{"compound": "Sn₃Pd₂Ni₆Sb", "space_group": "Pmm2", "system": "-0.5% [001] uniaxial strain", "method": "r2SCAN meta-GGA", "cell volume per atom [Å³ per atom]": 16.0}
{"compound": "NiCo₂HfSi₅", "space_group": "P3m1", "system": "-0.8% [0001] uniaxial strain", "method": "MACE-MPA-0 (machine-learned potential)", "cell volume per atom [Å³ per atom]": 14.2}
{"compound": "Ni8B3C", "space_group": "P422", "system": "+1.2% biaxial strain in the (110) plane", "method": "DFT (PBEsol)", "cell volume per atom [Å³ per atom]": 8.6}
{"compound": "BaAlGeF", "space_group": "P4/nmm", "method": "DFT (PBEsol)", "cell volume per atom [Å³ per atom]": 21.6}
{"compound": "Ba₄SbI₅", "space_group": "Immm", "method": "DFT (PBEsol)", "cell volume per atom [Å³ per atom]": 46.6}
{"compound": "Sn₂SbTe₂Se", "space_group": "Pm", "method": "r2SCAN+rVV10", "cell volume per atom [Å³ per atom]": 31.7}
{"compound": "V₃Hf₃GeSi₂", "space_group": "P6̄2m", "method": "DFT (PBEsol)", "cell volume per atom [Å³ per atom]": 15.8}
{"compound": "Co₂VTa₃", "space_group": "Fmm2", "system": "+0.5% [001] uniaxial strain", "method": "MACE-MPA-0 (machine-learned potential)", "cell volume per atom [Å³ per atom]": 15.0}
{"compound": "Al₁₀GaInN₁₀As₂", "space_group": "P1", "system": "+2% [100] uniaxial strain", "method": "DFT (PBEsol)", "cell volume per atom [Å³ per atom]": 12.6}
{"compound": "Ga₄NPAs₂", "space_group": "C2", "method": "SOGGA11", "cell volume per atom [Å³ per atom]": 18.8}
{"compound": "NaAlS2", "space_group": "P-3m1", "method": "r2SCAN meta-GGA", "cell volume per atom [Å³ per atom]": 18.0}
{"compound": "AlNiCo₂", "space_group": "Fm3̄m", "system": "-1.6% [111] uniaxial strain", "method": "DFT (PBEsol)", "cell volume per atom [Å³ per atom]": 10.8}
{"compound": "InB₅P₃Sb₃", "space_group": "P3m1", "method": "PET-OMat-S (machine-learned potential)", "cell volume per atom [Å³ per atom]": 18.1}
{"compound": "BiCa₂KO₅", "space_group": "Immm", "method": "r2SCAN meta-GGA", "cell volume per atom [Å³ per atom]": 15.4}
{"compound": "Hf6RhPb2", "space_group": "P-62m", "system": "-1% uniaxial strain along [0001]", "method": "r2SCAN meta-GGA", "cell volume per atom [Å³ per atom]": 21.5}
{"compound": "KRb3I4", "space_group": "Cmmm", "method": "SevenNet-0 (machine-learned potential)", "cell volume per atom [Å³ per atom]": 51.0}